{"formula": "Fe3Co2Ni2", "sg": "R3m", "xc": "MEAM (force field)", "mean atomic volume [Å³ per atom]": 11.4}
{"formula": "Ti2Ir2SiGe", "sg": "Pmn21", "xc": "DFT (PBEsol)", "mean atomic volume [Å³ per atom]": 14.6}
{"formula": "HgK2SeTe", "sg": "#11", "xc": "DFT (r2SCAN)", "mean atomic volume [Å³ per atom]": 37.8}
{"formula": "Sc4CPb2", "sg": "#139", "xc": "DFT (r2SCAN)", "mean atomic volume [Å³ per atom]": 21.6}
{"formula": "NaTl2AlF6 (sodium thallium aluminum fluoride)", "sg": "#225", "xc": "DFT (PBEsol)", "mean atomic volume [Å³ per atom]": 14.3}
{"formula": "Sr2Hg3Al", "sg": "P-6m2", "xc": "DFT (r2SCAN)", "mean atomic volume [Å³ per atom]": 28.0}
{"formula": "SnSc6GeN", "sg": "#216", "xc": "BEEF-vdW", "mean atomic volume [Å³ per atom]": 19.4}
{"formula": "RuCoNi", "sg": "C2/m", "xc": "DFT (r2SCAN)", "mean atomic volume [Å³ per atom]": 11.8}
{"formula": "intermetallic FePdNi3", "sg": "#2", "xc": "DFT (PBEsol)", "mean atomic volume [Å³ per atom]": 11.5}
{"formula": "ordered InP0.25As0.75", "sg": "#31", "xc": "PET-MAD-S 1.6 (machine-learned potential)", "mean atomic volume [Å³ per atom]": 27.7}
{"formula": "RuSrPF", "sg": "#129", "xc": "DFT (PBEsol)", "mean atomic volume [Å³ per atom]": 17.1}
{"formula": "PbKF2Br", "sg": "#63", "xc": "DFT (r2SCAN)", "mean atomic volume [Å³ per atom]": 22.7}
{"formula": "MgCuP (magnesium copper phosphide)", "sg": "#186", "xc": "DFT (r2SCAN)", "mean atomic volume [Å³ per atom]": 14.8}
{"formula": "Zr3Hf3GeSi2", "sg": "#189", "xc": "DFT (PBEsol)", "mean atomic volume [Å³ per atom]": 19.1}
{"formula": "MoFr2OCl5", "sg": "#107", "xc": "DFT (r2SCAN)", "mean atomic volume [Å³ per atom]": 31.8}
{"formula": "Cd2HgTe3", "sg": "Imm2", "xc": "DFT (r2SCAN)", "mean atomic volume [Å³ per atom]": 35.3}
{"formula": "intermetallic Ta3Ru4Al", "sg": "#123", "xc": "DFT (PBEsol)", "mean atomic volume [Å³ per atom]": 14.9}
{"formula": "ordered Mg2Zr0.5Ti0.5O4", "sg": "#2", "xc": "rigid-ion Morse (force field)", "mean atomic volume [Å³ per atom]": 12.5}
{"formula": "YAcSr2O4I2", "sg": "#38", "xc": "MACE-MPA-0+D3(BJ) (machine-learned potential)", "mean atomic volume [Å³ per atom]": 23.7}
{"formula": "TaNbO5 (tantalum niobium oxide)", "sg": "#8", "xc": "AM05", "mean atomic volume [Å³ per atom]": 17.2}
{"formula": "ordered Zn0.25Cd0.75S0.25Se0.25Te0.5", "sg": "#6", "xc": "Stillinger-Weber (force field)", "mean atomic volume [Å³ per atom]": 28.5}
{"formula": "BaFe2H6 (barium iron hydride)", "sg": "#191", "xc": "DFT (r2SCAN)", "mean atomic volume [Å³ per atom]": 10.3}
{"formula": "intermetallic Ba2SnBi2", "sg": "#36", "xc": "DFT (PBEsol)", "mean atomic volume [Å³ per atom]": 38.6}
{"formula": "La4Cu8Ge2SbP5", "sg": "Fmm2", "xc": "DFT (PBEsol)", "mean atomic volume [Å³ per atom]": 17.1}
{"formula": "SbAsTe3", "sg": "#62", "xc": "r2SCAN+D3(BJ)", "mean atomic volume [Å³ per atom]": 31.5}
{"formula": "TaMoRuCo5", "sg": "Amm2", "xc": "DFT (PBEsol)", "mean atomic volume [Å³ per atom]": 11.8}
{"formula": "ordered CuTa1.5Nb0.5Sb3", "sg": "#42", "xc": "DFT (PBEsol)", "mean atomic volume [Å³ per atom]": 19.2}
{"formula": "intermetallic Ir10CoAu", "sg": "#12", "xc": "PET-OMat-S (machine-learned potential)", "mean atomic volume [Å³ per atom]": 14.5}
{"formula": "ordered In0.2Al0.8As0.4Sb0.6", "sg": "#8", "xc": "PET-MAD-S 1.6 (machine-learned potential)", "mean atomic volume [Å³ per atom]": 27.8}
{"formula": "intermetallic NbW5Mo4", "sg": "#123", "xc": "DFT (r2SCAN)", "mean atomic volume [Å³ per atom]": 16.0}
{"formula": "intermetallic YbPd2Pt", "sg": "#123", "xc": "DFT (PBEsol)", "mean atomic volume [Å³ per atom]": 16.5}
{"formula": "FeNi2", "sg": "Cmcm", "xc": "EAM (force field)", "mean atomic volume [Å³ per atom]": 10.5}